Computed values

Formula; Space group; System; Method; E − E(C222 order, 100% unlike pairs) [meV per atom]
HfZr2TiO8; No. 3; P2-type order, 75% pairs of dissimilar atoms; DFT (r2SCAN); 0.391